Computed values

When Ni₃Al₂AgCu₉ [Cm, no. 8] is calculated with GGA-PBEsol, the formation enthalpy is 0.0 eV/atom.
We ran GGA-PBEsol on Ca4AuZn [P4/mmm] and found that its formation enthalpy is -0.3 eV/atom.
We ran MS-PBEl on Pd₆SnSb₂ [P-62m, no. 189] (remark: doubtful: it includes the strain energy of another functional's geometry) and found that its formation enthalpy is -0.5 eV/atom.
We ran rev-vdW-DF2 on a 2D sheet of α-anhydrous magnesium chloride (1-layer-thick film) and found that its formation enthalpy is -2.0 eV/atom.
When Os₂Sb₂TeS [P-1, no. 2] is calculated with MS-PBEl (remark: doubtful: it includes the strain energy of another functional's geometry), the formation enthalpy is -0.1 eV/atom.
We ran rSCAN on AlGaPbBr6 [R3] (remark: doubtful: it includes the strain energy of another functional's geometry) and found that its formation enthalpy is -1.2 eV/atom.
When double perovskite Sr₂IrCuO₆ is calculated with HSE06 (remark: not the ground state; doubtful: it includes the strain energy of another functional's geometry), the formation enthalpy is -1.6 eV/atom.
We ran r2SCAN+rVV10 on LaYAl₂ [P4/mmm, no. 123] and found that its formation enthalpy is -0.4 eV/atom.